## CuPt-ordered Ga$_{2}$SbAs, 1/1 superlattice
rSCAN results
computed band-gap energy: 0.00 eV
measured: GaAs0.5Sb0.5 (alloy, F-43m): band gap = 0.81 eV

## MgCd5Te6 in C222, +1.5% shear strain between [010] and [001]
DD-r2SCANH results
computed band-gap energy: 2.13 eV

## Ca$_{3}$CdF$_{4}$Cl$_{4}$ in Pm, monoclinic
rVV10 results
remark: doubtful
directional harmonic mean hole mass ⟨1/m$_{h}$*⟩⁻¹: 2.124 m_0

## ZrScAu$_{2}$ in P4mm, tetragonal
PBEsol results
density of electronic states g(E) within roughly 0.4 eV on either side of the Fermi level: 0.916 states/eV per atom
maximum zone-centre phonon frequency ω$_{max}$ of the modelled cell: 238.9 1/cm

## NaLi$_{2}$LaP$_{2}$ in P-3m1, trigonal
PBEsol results
E$_{f}$: -0.93 eV per atom

## LuTiSbO$_{6}$ in P312, trigonal
r2SCAN+D3(BJ) results
m$_{e}$*: 1.01 m_0

## Cs2LaBiSe4 in P2/m
PBEsol results
softest optical mode frequency at q = 0 (negative if unstable): 37.26 1/cm
direction-averaged optical dielectric constant: 6.956
isotropically averaged refractive index n(λ → ∞): 2.638

## RuNiGaMg in Pmmm, orthorhombic
r2SCAN results
volume per atom: 13.3 A^3/atom